Computed values

AgIBr₆ (space group Fm-3m, #225) | SevenNet-0 (machine-learned potential) (remark: without LO-TO splitting) | highest-frequency Γ mode without LO–TO splitting 131 cm^-1
Ag₅Cu₃ (space group P4/mmm, #123), -0.75% strain applied along the [110] axis | DFT (r2SCAN) (remark: without LO-TO splitting) | highest-frequency Γ mode without LO–TO splitting 222 cm^-1
Cu3Au-type PtCu₃, under biaxial strain of -1.2% in the (001) plane | DFT (r2SCAN) (remark: without LO-TO splitting) | highest-frequency Γ mode without LO–TO splitting 241 cm^-1
LaCuS₂ (space group P3m1, #156), shear strain of +2.25% between the [0001] and [1-100] directions | MACE-MPA-0 (machine-learned potential) (remark: without LO-TO splitting) | highest-frequency Γ mode without LO–TO splitting 311 cm^-1
HfNi₅ (space group Cmmm, #65) | DFT (r2SCAN) (remark: without LO-TO splitting) | highest-frequency Γ mode without LO–TO splitting 266 cm^-1
MoSi (space group Pm-3m, #221) | DFT-PBEsol (remark: without LO-TO splitting) | highest-frequency Γ mode without LO–TO splitting 289 cm^-1
Ti₆O (space group P-31m, #162) | SevenNet-l3i5 (machine-learned potential) (remark: without LO-TO splitting) | highest-frequency Γ mode without LO–TO splitting 430 cm^-1
VNO₂F₆ (space group Cmmm, #65), under 1 GPa | optPBE-vdW (remark: without LO-TO splitting) | highest-frequency Γ mode without LO–TO splitting 2419 cm^-1
AgInSiTe₄ (space group I-4, #82) | PET-OMat-S (machine-learned potential) (remark: without LO-TO splitting) | highest-frequency Γ mode without LO–TO splitting 336 cm^-1
ordered In₀.₈Ga₀.₂N (space group Immm, #71) | PET-MAD-S 1.6 (machine-learned potential) (remark: without LO-TO splitting) | highest-frequency Γ mode without LO–TO splitting 597 cm^-1
ZrVI₆ (space group P-31m, #162) | r2SCAN+D3(BJ) (remark: not the ground state; without LO-TO splitting) | highest-frequency Γ mode without LO–TO splitting 214 cm^-1
FeCo₂PdN (space group P4/mmm, #123), shear strain of +3.38% between the [110] and [001] directions | DFT-PBEsol (remark: without LO-TO splitting) | highest-frequency Γ mode without LO–TO splitting 618 cm^-1
vanadium(V) oxide arsenate (VAsO₅) (space group P4/nmm, #129), lattice parameters set to VPO₅ values | rVV10 (remark: without LO-TO splitting) | highest-frequency Γ mode without LO–TO splitting 977 cm^-1
GdGaO3 (space group R-3c), on the lattice of GdAlO3 | MACE-MPA-0 (machine-learned potential) (remark: without LO-TO splitting) | highest-frequency Γ mode without LO–TO splitting 796 cm^-1
Ba₂ZrSnO₆ (space group Fm-3m, #225) | DFT (r2SCAN) (remark: without LO-TO splitting) | highest-frequency Γ mode without LO–TO splitting 776 cm^-1
In₂AlSbAs₂ (space group P3m1, #156) | DFT-PBEsol (remark: without LO-TO splitting) | highest-frequency Γ mode without LO–TO splitting 336 cm^-1
AgBa₂TlI₆ (space group R3, #146) | DFT (r2SCAN) (remark: without LO-TO splitting) | highest-frequency Γ mode without LO–TO splitting 100 cm^-1
MgPt₂Si₂ (space group C2/m, #12) | DFT-PBEsol (remark: without LO-TO splitting) | highest-frequency Γ mode without LO–TO splitting 431 cm^-1
TiRu₂RhAl₂ (space group Cmmm, #65) | PET-OMat-S (machine-learned potential) (remark: without LO-TO splitting) | highest-frequency Γ mode without LO–TO splitting 335 cm^-1
α-titanium (space group P6₃/mmc, #194), shear strain of +4.5% between the [11-20] and [1-100] directions | GFN1-xTB (tight binding) (remark: without LO-TO splitting) | highest-frequency Γ mode without LO–TO splitting 302 cm^-1
V₈Au (space group I4/mmm, #139), under biaxial strain of +2% in the (001) plane | DFT (r2SCAN) (remark: without LO-TO splitting) | highest-frequency Γ mode without LO–TO splitting 332 cm^-1
hexagonal diamond elemental tin | DFT (r2SCAN) (remark: without LO-TO splitting) | highest-frequency Γ mode without LO–TO splitting 192 cm^-1; vs experiment: Sn (β-Sn, I41/amd): highest zone-centre phonon 126.6 cm⁻¹ (Γ5 mode, zero-pressure value of fit to pressure data, Raman spectroscopy)
Sr₅MgS₆ (space group C2/m, #12), lattice parameters set to Ca₅MgS₆ values | DFT-PBEsol (remark: without LO-TO splitting) | highest-frequency Γ mode without LO–TO splitting 308 cm^-1
HfZnNiAl (space group P63mc) | MACE-MPA-0 (machine-learned potential) (remark: without LO-TO splitting) | highest-frequency Γ mode without LO–TO splitting 330 cm^-1